Computed values

formula & space group & system & theory & remark & lowest plasmon energy (best-conducting or mean polarization) [eV] \\
\hline
hexagonal OsB (osmium monoboride) & P-6m2 & - & r²SCAN+rVV10, for the best-conducting or the mean polarisation & - & 1.60 \\
SrPt3P & P4/nmm & - & r²SCAN+rVV10, for the best-conducting or the mean polarisation & - & 14.01 \\
trigonal Sn$_2$In$_2$Cd & P-3m1 & - & r²SCAN+rVV10, for the best-conducting or the mean polarisation & - & 11.40 \\
rhombohedral NbTlTe$_2$ & R3m & - & r²SCAN, for the best-conducting or the mean polarisation & - & 17.86 \\
orthorhombic CoY$_2$Te$_6$ & Amm2 & - & r²SCAN+rVV10, for the best-conducting or the mean polarisation & - & 17.26 \\
tetragonal SnBiTe & P4/nmm & - & r²SCAN+rVV10, for the best-conducting or the mean polarisation & - & 5.43 \\
monoclinic BaN$_2$ (barium pernitride) & C2/c & - & r²SCAN+D3, for the best-conducting or the mean polarisation & - & 3.59 \\
orthorhombic In$_2$NiY & Cmcm & - & r²SCAN, for the best-conducting or the mean polarisation & - & 12.68 \\
Hf3Rh4 & R-3 & - & r²SCAN, for the best-conducting or the mean polarisation & above a zero of ε1 at 1.22 eV that is too damped to count & 11.75 \\
hexagonal AlSc$_2$ & P6$_3$/mmc & - & r²SCAN, for the best-conducting or the mean polarisation & - & 13.82 \\
tetragonal Zr$_5$Te$_4$ & I4/m & - & r²SCAN+rVV10, for the best-conducting or the mean polarisation & above a zero of ε1 at 1.29 eV that is too damped to count & 18.34 \\
hexagonal Zr$_3$P$_2$Te & P6$_3$/mmc & wavelength: 633, thickness: 10 & PBEsol, for the best-conducting or the mean polarisation & above a zero of ε1 at 2.49 eV that is too damped to count & 18.40 \\